DFT results

r2SCAN predicts that TiNbRh$_2$ (space group P4/mmm) has a resistivity–mean free path product along the worst axis of 28.4 ×10⁻¹⁶ Ω m². r2SCAN gives Ti$_2$NiB$_2$ (space group Cmmm) a resistivity–mean free path product along the worst axis of 28.9 ×10⁻¹⁶ Ω m². r2SCAN gives SmScSi (space group I4/mmm) a resistivity–mean free path product along the worst axis of 64.7 ×10⁻¹⁶ Ω m² and a spin polarization P of the electric current of 64 %. r2SCAN predicts that Ba$_2$AuGe (space group P2$_1$/m) has a resistivity–mean free path product along the worst axis of 69.6 ×10⁻¹⁶ Ω m². r2SCAN predicts that HfZr$_2$TiCu$_2$ (space group P4mm) has a resistivity–mean free path product along the worst axis of 29.4 ×10⁻¹⁶ Ω m². r2SCAN predicts that Ho$_2$CoIn$_8$ (space group P4/mmm) has a resistivity–mean free path product along the worst axis of 33.6 ×10⁻¹⁶ Ω m². r2SCAN predicts that Y$_2$NbPt$_4$Ge$_3$ (space group P$\bar{4}$m2) has a resistivity–mean free path product along the worst axis of 39.0 ×10⁻¹⁶ Ω m². r2SCAN predicts that Ba$_8$RhPd$_3$ (space group C222) has a resistivity–mean free path product along the worst axis of 60.8 ×10⁻¹⁶ Ω m². r2SCAN predicts that CaLa$_2$Ni$_9$ (space group R$\bar{3}$m) has a resistivity–mean free path product along the worst axis of 28.4 ×10⁻¹⁶ Ω m² and a spin polarization P of the electric current of -15 %. r2SCAN gives Ac2MgGa7 (space group P-4m2) a resistivity–mean free path product along the worst axis of 43.3 ×10⁻¹⁶ Ω m². r²SCAN+rVV10 predicts that Th$_4$GeAsSe$_2$ (space group P2/m) has a resistivity–mean free path product along the worst axis of 14.7 ×10⁻¹⁶ Ω m². r2SCAN predicts that Mg$_2$Zr$_2$NiPtZn$_2$ (space group P$\bar{4}$m2) has a resistivity–mean free path product along the worst axis of 20.5 ×10⁻¹⁶ Ω m².